Calculated properties

- PbSn (space group R-3m): MACE-MPA-0 (machine-learned potential) volume 30 Å³ per atom